Simulation summary

Q: What does PBEsol give for the A-type step on the (111) surface of nickel silicide NiSi2 (fluorite structure, unreconstructed, terrace ending in a whole Si-Ni-Si layer, one layer high, from the vicinal (112) surface with terraces 8.8 Å wide, second lowest-energy edge termination in PBEsol at midway chemical potentials, whose least coordinated atom is Si with 5 neighbours, with 1 more Si atom per period than the crystal and its terraces would have, for the Si atom with 8 neighbours within 2.80 Å)?
A: The atomic shift from the bulk-truncated position perpendicular to the vicinal plane (positive toward the vacuum) is 0.10 Å and the average relative bond-length change Δd/d_bulk is 0.7 %.

Q: What does PBEsol give for the step along [1-11] on the (110) surface of WSi2 (C11b structure, unreconstructed, one layer high, from the vicinal (3 2 -1) surface with terraces 9.8 Å wide, lowest-energy edge termination in PBEsol at midway chemical potentials, whose least coordinated atom is Si with 5 neighbours, stoichiometric, for the W atom with 8 neighbours within 3.13 Å)?
A: The atomic shift from the bulk-truncated position perpendicular to the vicinal plane (positive toward the vacuum) is -0.15 Å, the average relative bond-length change Δd/d_bulk is -1.5 % and the centre of gravity of the occupied d states referenced to the Fermi energy is -2.41 eV.

Q: What does PBEsol give for the [11-2]-oriented open step edge on the (111) face of cobalt silicide CoSi2 (fluorite structure, unreconstructed, terrace ending in a whole Si-Co-Si layer, one layer high, from the vicinal (132) surface with terraces 7.5 Å wide, third lowest-energy edge termination in PBEsol at midway chemical potentials, whose least coordinated atom is Co with 4 neighbours, with 1 fewer Si atom per period than the crystal and its terraces would have, mean over the Si atoms with 9 neighbours within 2.76 Å)?
A: The atomic shift from the bulk-truncated position perpendicular to the vicinal plane (positive toward the vacuum) is -0.04 Å and the average relative bond-length change Δd/d_bulk is -1.1 %.

Q: What does PBEsol give for the surface step with line direction [1-11] on the (110) plane of NiAl intermetallic (Pm-3m) (unreconstructed, one layer high, from the vicinal (3 2 -1) surface with terraces 5.8 Å wide, for the Al atom with 12 neighbours within 2.98 Å)?
A: The atomic shift from the bulk-truncated position perpendicular to the vicinal plane (positive toward the vacuum) is 0.14 Å and the average relative bond-length change Δd/d_bulk is 0.7 %.

Task: estimate the PBEsol result for a kink in the step along [011] on the (100) surface of Cu (Fm-3m) (unreconstructed, from the vicinal (11 -2 1) surface with kinks 7.6 Å apart and terraces 9.3 Å wide, mean over the Cu atoms with 8 neighbours within 3.03 Å).
Answer: atomic shift from the bulk-truncated position perpendicular to the vicinal plane (positive toward the vacuum) -0.05 Å, average relative bond-length change Δd/d_bulk -1.0 % and centre of gravity of the occupied d states referenced to the Fermi energy -2.46 eV

Task: estimate the r2SCAN result for the (110) surface of Al (Fm-3m) (15.5 Å slab, relaxed in the 1×1 cell, cut between atomic planes 1.41 Å apart, for the outermost Al atom).
Answer: outward relaxation relative to the bulk-terminated position -0.10 Å, magnitude of the lateral shift from the unrelaxed bulk position 0.00 Å, Bader effective charge Q -0.07 e and nearest-neighbour Al-Al distance 2.75 Å

Q: What does r2SCAN give for the (010) surface of TiSi2 (Fddd) (C54 structure, axes b < a < c, 16.7 Å slab, relaxed in the 1×1 cell, cut between atomic planes 1.20 Å apart, with Ti and Si outermost on both sides, for the Ti atom 2.32 Å below the outermost atom)?
A: The outward relaxation relative to the bulk-terminated position is 0.03 Å, the magnitude of the lateral shift from the unrelaxed bulk position is 0.00 Å, the Bader effective charge Q is 1.21 e and the d_min(Ti-Si) is 2.547 Å.

Q: What does PBEsol give for the close-packed A-type step (square microfacet) on the N-terminated (111) surface of titanium nitride TiN (Fm-3m) (unreconstructed, one layer high, from the vicinal (113) surface with terraces 4.3 Å wide, lowest-energy edge termination in PBEsol at midway chemical potentials, whose least coordinated atom is N with 3 neighbours, with 0.33 fewer N atoms per period than the crystal and its terraces would have, for the N atom with 3 neighbours within 2.53 Å)?
A: The atomic shift from the bulk-truncated position perpendicular to the vicinal plane (positive toward the vacuum) is -0.19 Å and the average relative bond-length change Δd/d_bulk is -8.8 %.

Task: estimate the r2SCAN result for a (111)-oriented surface of RhAl intermetallic (Pm-3m) (15.5 Å slab, relaxed in the 1×1 cell, cut between atomic planes 0.86 Å apart, with Al outermost on one side and Rh on the other, on the side cut with Rh outermost, for the outermost Rh atom).
Answer: outward relaxation relative to the bulk-terminated position -0.18 Å, magnitude of the lateral shift from the unrelaxed bulk position 0.00 Å, Bader effective charge Q -1.42 e and d_min(Rh-Al) 2.387 Å

Task: estimate the PBEsol result for the surface step with line direction [1-11] on the (110) plane of RuAl intermetallic (Pm-3m) (unreconstructed, one layer high, from the vicinal (6 5 -1) surface with terraces 13.4 Å wide, for the Al atom with 12 neighbours within 3.09 Å).
Answer: atomic shift from the bulk-truncated position perpendicular to the vicinal plane (positive toward the vacuum) 0.02 Å and average relative bond-length change Δd/d_bulk -0.1 %

Task: estimate the PBEsol result for B-steps, running along a close-packed direction with triangular microfacets, on the (111) surface of Al3Sc intermetallic (L12 structure, unreconstructed, one layer high, from the vicinal (332) surface with terraces 13.3 Å wide, lowest-energy edge termination in PBEsol at midway chemical potentials, whose least coordinated atom is Al with 7 neighbours, with 0.33 fewer Sc atoms per period than the crystal and its terraces would have, mean over the Al atoms with 7 neighbours within 3.46 Å).
Answer: atomic shift from the bulk-truncated position perpendicular to the vicinal plane (positive toward the vacuum) -0.09 Å and average relative bond-length change Δd/d_bulk -2.0 %

Q: What does PBEsol give for the surface step with line direction [-12-10] on the (10-10) plane of Ru (P63/mmc) (unreconstructed, terrace ending in a close pair of planes, one layer high, from the vicinal (40-41) surface with terraces 16.9 Å wide, lowest-energy edge termination in PBEsol, whose least coordinated atom is Ru with 8 neighbours, mean over the Ru atoms with 10 neighbours within 3.15 Å)?
A: The atomic shift from the bulk-truncated position perpendicular to the vicinal plane (positive toward the vacuum) is -0.01 Å, the average relative bond-length change Δd/d_bulk is -0.7 % and the centre of gravity of the occupied d states referenced to the Fermi energy is -3.02 eV.

Task: estimate the r2SCAN result for a (-111)-oriented surface of hafnium oxide HfO2 (P21/c) (baddeleyite structure, axes a < b < c, β = 100°, 15.7 Å slab, relaxed in the 1×1 cell, cut between atomic planes 0.67 Å apart, with O outermost on both sides, for the Hf atom 0.89 Å below the outermost atom).
Answer: outward relaxation relative to the bulk-terminated position 0.00 Å, magnitude of the lateral shift from the unrelaxed bulk position 0.06 Å, Bader effective charge Q 2.63 e and d_min(Hf-O) 1.97 Å

Q: What does r2SCAN give for the (11-20) surface of WC (P-6m2) (WC-type structure, 16.0 Å slab, relaxed in the 1×1 cell, cut between atomic planes 1.46 Å apart, with W and C outermost on both sides, for the outermost W atom) (remark: r2SCAN probably overstates the clean faces' magnetism)?
A: The outward relaxation relative to the bulk-terminated position is -0.11 Å, the magnitude of the lateral shift from the unrelaxed bulk position is 0.09 Å, the Bader effective charge Q is 1.15 e, the d_min(W-C) is 2.032 Å and the local magnetic moment is 0.15 Bohr magnetons.

Q: What does PBEsol give for the step edge parallel to [01-1] (vicinal tilt toward (111)) between (211) terraces of Mo (Im-3m) (unreconstructed, one layer high, from the vicinal (855) surface with terraces 11.7 Å wide, for the Mo atom with 10 neighbours within 3.25 Å)?
A: The atomic shift from the bulk-truncated position perpendicular to the vicinal plane (positive toward the vacuum) is -0.07 Å, the average relative bond-length change Δd/d_bulk is -1.6 % and the centre of gravity of the occupied d states referenced to the Fermi energy is -2.52 eV.

Task: estimate the r2SCAN result for a (110)-oriented surface of TaAl3 intermetallic (I4/mmm) (D022 structure, 16.3 Å slab, relaxed in the 1×1 cell, cut between atomic planes 1.36 Å apart, with Al outermost on one side and Ta and Al on the other, on the side cut with Ta and Al outermost, for the Al atom 0.02 Å below the outermost atom).
Answer: outward relaxation relative to the bulk-terminated position 0.00 Å, magnitude of the lateral shift from the unrelaxed bulk position 0.01 Å, Bader effective charge Q 0.17 e and nearest-neighbour Al-Al distance 2.71 Å